Simulation summary

crystal & space group & theory & result & expt. \\
\hline
TiMoN$_{2}$ & #166 & PBE & ρ 7.25 g cm⁻³; E$_{compound}$ − E$_{competing}$ phases 136 meV/atom; energy of cohesion 6.46 eV per atom; DOS(E$_{F}$) 0.56 per eV per atom & - \\
Ta5WC4 & R3m & PBE & V/N 13 Å³ per atom & - \\
AcSe & #194 & r²SCAN+rVV10 & magnetization M 0.0 μ_B/atom & - \\
NHS$_{2}$F$_{6}$ & #44 & rev-vdW-DF2 & ρ 2.06 g cm⁻³; E$_{compound}$ − E$_{competing}$ phases 128 meV/atom & - \\
Pt$_{2}$HgPo$_{3}$ & #164 & r²SCAN+rVV10 & V/N 27 Å³ per atom & - \\
NiCrS$_{2}$ & #160 & r2SCAN & magnetization M 0.5 μ_B/atom & - \\
As$_{2}$Cl$_{2}$F$_{6}$ & #11 & r²SCAN+D4 & theoretical direct band gap 4.16 eV & - \\
LiSr$_{2}$PdH$_{5}$ & #123 & HSE06 & formation energy from the elements -0.5 eV per atom & - \\
nickel monosilicide (NiSi) & #59 & r2SCAN & shear modulus 81 GPa; Young's modulus 212 GPa & NiSi (Pnma): Young's modulus = 132 GPa (average in polycrystalline thin film) \\
HgNiMnO$_{4}$ & #74 & PBE & theoretical band gap E$_{g}$ 0.0 eV & - \\
CsAuI$_{2}$Br & #139 & HSE06 & theoretical direct band gap 0.79 eV & - \\
Ba3Cu2S2F4 & Fmmm & r2SCAN & theoretical band gap E$_{g}$ 2.1 eV & - \\
thallium(III) oxide (Tl$_{2}$O$_{3}$) & #62 & HSE06 & theoretical band gap E$_{g}$ 0.3 eV & Tl2O3 (Ia-3): band gap = 1.4 eV \\
Li$_{2}$B$_{2}$O$_{3}$F$_{2}$ & #37 & DD-r²SCANH & minimum direct energy gap less the fundamental gap with the dielectric-dependent hybrid DD-r²SCANH 0.31 eV & - \\
Y$_{2}$CuInSe$_{4}$ & #63 & r²SCAN+rVV10 & ρ 5.58 g cm⁻³; E$_{compound}$ − E$_{competing}$ phases 56 meV/atom; energy of cohesion 4.76 eV per atom & - \\
LiMnO2 & I41/a & r²SCAN+U & theoretical direct band gap 1.59 eV & - \\